formula & case & theory & remark & shortest bond length Ti-N [Å] & longest bond length Ti-N [Å] & bond length Ti-N (to the adsorbate) [Å] \\
\hline
bare TiN(100) & surface Ti atom (bonded to 4 N, and to N of the adsorbate; 0.2 Å below the adsorbate-free surface's top heavy atom; one of 2 alike) beside adsorbed atomic N, coverage 0.86 per nm² & r2SCAN+rVV10 & a bond of the surface opens & 1.99 & 2.13 & 2.15 \\